DFT results

formula; space group; system; functional; remark; substitution energy [eV]
La2ScRh4P3; P-4m2; Sb dopant on a P site (Sb_P) (8-fold site), 1 out of 12; GGA-PBEsol; -; 0.59
γ-GaSe; R3m; Ca dopant on a Ga site (Ca_Ga) (site 1 of 2), 1 out of 14; SevenNet-l3i5+D3(BJ) (machine-learned potential); -; -1.00
Hf4C2SbAs; P-6m2; Ti substituting for Hf (site 1 of 2), 1 in 16; GGA-PBEsol; -; 0.29
full-Heusler ZrRu2Sn; -; Al dopant on a Sn site (Al_Sn), 1 out of 8; HSE; -; -0.40
MgYCu; Pbcm; Au substituting for Mg, 1 in 8; AM05; doubtful: it includes the strain energy of another functional's geometry; -1.28
wurtzite BP; P63mc; Cr substituting for B, 1 in 36; PET-OMat-S (machine-learned potential); -; 3.42
ZrVAg; P4/nmm; W dopant on a vanadium site (W_V), 1 out of 8; r2SCAN-L; doubtful: it includes the strain energy of another functional's geometry; -0.05
Mn3Si4; I4/mmm; In dopant on a Si site (In_Si) (next to 8 Mn and 6 Si), 1 out of 20; r²SCAN; doubtful: the cells may be in different spin or electronic states, so their differences needn't come from the stated change; 1.93
Hf2Nb2WC5; R3m; O substituting for C (next to 3 Hf and 3 W), 1 in 20; GGA-PBEsol; -; -2.88
Cd2HgSe3; R3; Zn dopant on a Cd site (Zn_Cd) (site 2 of 2), 1 out of 8; HSE; -; -0.13
CaSnS2; P4/nmm; Pb dopant on a Sn site (Pb_Sn), 1 out of 8; r²SCAN; -; -0.55
SnS2; R-3m; Ge dopant on a Sn site (Ge_Sn) (site 1 of 2), 1 out of 12; r2SCAN+rVV10; -; 0.97